* SnCdCu2O4 (space group P-3m1), +1.2% biaxial strain in the (0001) plane: PBEsol (remark: doubtful) density of states within about 0.2 eV of the Fermi energy 0.431 states/eV per atom